Calculated properties

crystal & symmetry & theory & net spin moment [μ_B/atom] \\
\hline
Sb$_{2}$SiSe$_{4}$ & No. 84 & r2SCAN+rVV10 & 0.0 \\
ThGeSe & I4/mmm & r²SCAN & 0.0 \\